First-principles data

crystal & symmetry & case & functional & result \\
\hline
Ni4Ag3 & I4/mmm & - & EAM (force field) & c44 61.42 GPa; ν (Hill average) 0.359; polycrystalline P-wave velocity 4.116 km s⁻¹; polycrystalline transverse sound velocity 1.930 km s⁻¹; Debye characteristic temperature from elastic data 268.2 K \\
Ta8Ni & I4/mmm & - & AM05 & mean density of states in a window of roughly ±0.2 eV centred on EF 0.877 states/eV per atom \\
HfRuSi & P-62m & - & r2SCAN & V/N 15 A^3/atom \\
TlInB2O6 & R-3 & under biaxial strain of -3% in the (11-20) plane & HSE06@PBE & calculated lowest direct bandgap 3.949 eV \\